DFT results

Q: What does DFT (r2SCAN) give for the Σ11 (113)[1-10] symmetric tilt grain boundary in diamond-cubic Ge (remark: not checked against measurements)?
A: The specific grain boundary energy is 0.406 J m⁻² and the excess volume per unit area is 0.55 angstrom.

Q: What does DFT (r2SCAN) give for the Σ11 (441)/(-2-25)[1-10] asymmetric tilt grain boundary in CsCl-type RhAl (remark: not checked against measurements)?
A: The interfacial energy of the grain boundary is 1.636 J m⁻² and the excess volume per unit area is 0.55 angstrom.

Q: What does DFT-PBEsol give for the [11̄0] symmetric tilt grain boundary with (338) boundary plane in C11b MoSi₂ (remark: not checked against measurements)?
A: The specific grain boundary energy is 2.324 J m⁻².

Q: What does DFT-PBEsol give for the Σ3 (55-1)/(117)[1-10] asymmetric tilt grain boundary in fcc Rh (remark: the same calculation in r2SCAN missed its lab check)?
A: The specific grain boundary energy is 1.128 J m⁻².

Task: estimate the RPBE result for the Σ49 (853)[-111] symmetric tilt grain boundary in fcc Cu (remark: the same calculation in r2SCAN missed its lab check).
Answer: specific grain boundary energy 0.787 J m⁻²

Q: What does DFT (r2SCAN) give for the Σ7 (321)[-111] symmetric tilt grain boundary in fluorite CoSi2 (remark: not checked against measurements; may include another fault beside the boundary; a lower structure may exist)?
A: The specific grain boundary energy is 1.311 J m⁻² and the excess volume per unit area is 0.16 angstrom.

Task: estimate the DFT-PBEsol result for symmetric [11̄00] tilt GB on the (336̄1) plane in hcp Ru (remark: the same calculation in r2SCAN missed its lab check; may depend on the cell's size).
Answer: specific grain boundary energy 1.784 J m⁻²

Task: estimate the DFT (r2SCAN) result for the Σ5 (670)/(9-20)[001] asymmetric tilt grain boundary in fcc Al (remark: this method missed its lab check).
Answer: specific grain boundary energy 0.691 J m⁻² and excess volume per unit area 0.51 angstrom

Task: estimate the RPBE result for the asymmetric Σ3 [11̄0] tilt boundary joining the (11 11 4̄) and (1 1 16) planes of two body-centred cubic molybdenum grains (remark: the same calculation in r2SCAN missed its lab check).
Answer: specific grain boundary energy 1.332 J m⁻²

Task: estimate the DFT (r2SCAN) result for the Σ3 (112)[1-10] symmetric tilt grain boundary (coherent twin) in bcc Ta (remark: this method missed its lab check).
Answer: interfacial energy of the grain boundary 0.256 J m⁻² and excess volume per unit area 0.04 angstrom

Task: estimate the RPBE result for the Σ31 (7-32)[11-2] symmetric tilt grain boundary in CsCl-type RuAl (remark: not checked against measurements).
Answer: specific grain boundary energy 1.572 J m⁻²

Q: What does DFT-PBEsol give for the Σ59 (553)[1-10] symmetric tilt grain boundary in CsCl-type IrAl (remark: not checked against measurements)?
A: The specific grain boundary energy is 1.402 J m⁻².

Q: What does DFT-PBEsol give for the Σ3 (110) twist grain boundary in fcc Ir (remark: the same calculation in r2SCAN missed its lab check)?
A: The specific grain boundary energy is 1.432 J m⁻².

Task: estimate the RPBE result for the Σ9 (114)[1-10] symmetric tilt grain boundary in bcc W (remark: the same calculation in r2SCAN missed its lab check).
Answer: specific grain boundary energy 2.341 J m⁻²

Task: estimate the DFT-PBEsol result for the Σ9 (114)[1-10] symmetric tilt grain boundary in diamond-cubic Si (remark: not checked against measurements; a lower structure may exist; may depend on the cell's size).
Answer: specific grain boundary energy 0.364 J m⁻²

Task: estimate the RPBE result for the Σ21 (541)[-111] symmetric tilt grain boundary in rock-salt TiN (remark: not checked against measurements).
Answer: specific grain boundary energy 2.038 J m⁻²

Task: estimate the DFT-PBEsol result for the Σ3 (110) twist grain boundary in bcc Nb (remark: the same calculation in r2SCAN missed its lab check).
Answer: specific grain boundary energy 0.280 J m⁻²

Q: What does RPBE give for the boundary of a (101̄1) twin in WC (structure type WC) (remark: not checked against measurements)?
A: The specific grain boundary energy is 1.932 J m⁻².

Task: estimate the DFT-PBEsol result for the θ-CuAl₂ grain boundary (asymmetric, 78°, planes (7̄ 4̄ 5)/(8̄ 1̄ 5̄)) (remark: not checked against measurements; sensitive to the k-points).
Answer: interfacial energy of the grain boundary 0.55 J m⁻²

Q: What does RPBE give for the (11-23) twin boundary in WC-type TaN (remark: not checked against measurements)?
A: The specific grain boundary energy is 2.358 J m⁻².

Task: estimate the DFT-PBEsol result for the (10-15)[1-210] symmetric tilt grain boundary in hcp Hf (remark: the same calculation in r2SCAN missed its lab check; may depend on the cell's size).
Answer: specific grain boundary energy 0.943 J m⁻²

Task: estimate the hybrid DFT (HSE06) result for the Σ51 (117)[1-10] symmetric tilt grain boundary in rock-salt MgO (remark: not checked against measurements).
Answer: specific grain boundary energy 1.939 J m⁻²

Q: What does DFT-PBEsol give for the Σ5 (430)/(100)[001] asymmetric tilt grain boundary in CsCl-type NiAl (remark: not checked against measurements)?
A: The specific grain boundary energy is 1.267 J m⁻².

Task: estimate the DFT-PBEsol result for the asymmetric 43.2° grain boundary (5 -8 4)/(-10 -2 1) (Σ35) in L12 Zr3Al (remark: not checked against measurements).
Answer: interfacial energy of the grain boundary 1.06 J m⁻²